cubic barium disilicide, Cu-for-Si substitution (CuSi), site fraction 1/32; WC; theoretical gap between filled and empty levels: 0.000 eV
In2AlPSb2 (P3m1); HSE06; theoretical gap between filled and empty levels: 0.076 eV
Ga2AlSb3 (P63mc), neutral Sb vacancy (next to 3 Al and 1 Ga), 36-atom cell; r²SCAN; theoretical gap between filled and empty levels: 0.000 eV
Sc₃IrO₆ (No. 148), neutral Ir monovacancy (VIr) (site 1 of 2), 40-atom simulation cell; r²SCAN; theoretical gap between filled and empty levels: 0.000 eV
TlGeVCl₆ (No. 149), Cd-for-Tl substitution (Cd_Tl), 25% Cd substitution; HSE06; theoretical gap between filled and empty levels: 0.289 eV; net spin moment of the cell: 9 μB; largest spin moment on one atom: 2.557 μB
In₂Ga₂BAs₅ (No. 119), C-for-B substitution (CB), site fraction 1/5; PBEsol; theoretical gap between filled and empty levels: 0.000 eV
gray selenium, Mo at a substitutional site (MoSe), 3.7% Mo substitution; r²SCAN+rVV10 (remark: doubtful: the moment doesn't fit the electron count, so bands are partly filled on this k-mesh); theoretical gap between filled and empty levels: 0.000 eV
CsSr₂Nb₃O₁₀ (No. 123), Ir-for-Nb substitution (IrNb) (6-fold site), site fraction 1/6; HSE06; theoretical gap between filled and empty levels: 1.327 eV; net spin moment of the cell: 2 μB; largest spin moment on one atom: 0.945 μB
Pb4S2SeTe (Pmm2), Sb substituting for Te, 1 in 4; r²SCAN+rVV10+SOC; theoretical gap between filled and empty levels: 0.000 eV
CaV₂O₅ (No. 59), Mn-for-vanadium substitution (Mn_V), site fraction 1/8; HSE06; theoretical gap between filled and empty levels: 2.244 eV; net spin moment of the cell: 2 μB; largest spin moment on one atom: 2.500 μB
ordered PbSnSe₀.₅Te₁.₅ (No. 160), Sb-for-Te substitution (SbTe) (next to 6 Sn), 16.7% Sb substitution; r²SCAN+SOC; theoretical gap between filled and empty levels: 0.000 eV
CuAl₂AsSe₂ (No. 119), Sb-for-Se substitution (SbSe), site fraction 1/10; evGW0@r²SCAN; theoretical gap between filled and empty levels: 0.606 eV
platinum monosulfide (PtS) (No. 84), Co-for-Pt substitution (CoPt) (site 3 of 3), 12.5% Co substitution; PBEsol; theoretical gap between filled and empty levels: 0.000 eV
YInI6, neutral I vacancy in a sheet, 32-atom cell; WC; theoretical gap between filled and empty levels: 0.205 eV
Sr₂MgPoO₆ (No. 12), neutral Po antisite on the Sr site (PoSr), 30-atom simulation cell; DD-RSH-CAM; theoretical gap between filled and empty levels: 2.604 eV
PdSe₂O₅ (No. 15), In-for-Se substitution (InSe), site fraction 1/8; HSE06; theoretical gap between filled and empty levels: 1.504 eV; net spin moment of the cell: 1 μB; largest spin moment on one atom: 0.530 μB
In6P4AsSb (P3m1), neutral In vacancy (site 1 of 6), 36-atom cell; PBEsol (remark: doubtful: the moment doesn't fit the electron count, so bands are partly filled on this k-mesh); theoretical gap between filled and empty levels: 0.000 eV
EuMg2H6 (P4/mmm), Co substituting for Mg, 1 in 8; HSE06; theoretical gap between filled and empty levels: 0.000 eV; net spin moment of the cell: 29 μB; largest spin moment on one atom: 6.683 μB
In₇P₂As₂Sb₃ (No. 1), Se-for-Sb substitution (SeSb) (site 1 of 3), site fraction 1/6; HSE06; theoretical gap between filled and empty levels: 0.000 eV
Bi3Sb3Se2Te7 (P3m1), P substituting for Te (site 3 of 7), 1 in 21; HSE06+D3(BJ); theoretical gap between filled and empty levels: 0.000 eV
Sr2As (I4/mmm), neutral As interstitial, 30-atom cell; PBE0; theoretical gap between filled and empty levels: 0.000 eV
MgInBi (No. 216), neutral native Mg interstitial (Mgᵢ), 24-atom simulation cell; HSE06; theoretical gap between filled and empty levels: 0.000 eV
In₇PAsSb₅ (No. 1), Bi-for-Sb substitution (BiSb) (site 4 of 5), site fraction 1/10; r²SCAN; theoretical gap between filled and empty levels: 0.000 eV
ordered Sn₀.₄Ge₀.₆S₀.₂Se₀.₈ (No. 8), neutral Ge monovacancy (VGe) (site 1 of 3), 30-atom simulation cell; HSE06; theoretical gap between filled and empty levels: 0.000 eV
B₅N₃PAs (No. 44), Si-for-P substitution (SiP), site fraction 1/5; HSE06; theoretical gap between filled and empty levels: 0.000 eV
WMoSe3Te (P-3m1), In substituting for W, 16.7% In; rev-vdW-DF2; theoretical gap between filled and empty levels: 0.000 eV
Sb2Se2Te (R3m), Ge substituting for Te, 1 in 7; rVV10; theoretical gap between filled and empty levels: 0.000 eV
ZrSeTe, two-dimensional (2D) nanosheet; LDA; theoretical gap between filled and empty levels: 0.000 eV
Ca₂ZrPbO₆ (No. 146), neutral native Pb interstitial (Pbᵢ), 40-atom simulation cell; PBEsol; theoretical gap between filled and empty levels: 0.884 eV
RbKSe₅ (No. 8), neutral interstitial H (Hᵢ), 28-atom simulation cell; r²SCAN; theoretical gap between filled and empty levels: 0.000 eV
chalcopyrite cadmium germanium arsenide, Ni-for-Cd substitution (NiCd), site fraction 1/8; HSE06 (remark: doubtful: the moment doesn't fit the electron count, so bands are partly filled on this k-mesh); theoretical gap between filled and empty levels: 0.000 eV; net spin moment of the cell: 1.75 μB; largest spin moment on one atom: 1.080 μB
pyrite-type PdN2 (Pa-3); optPBE-vdW; theoretical gap between filled and empty levels: 0.098 eV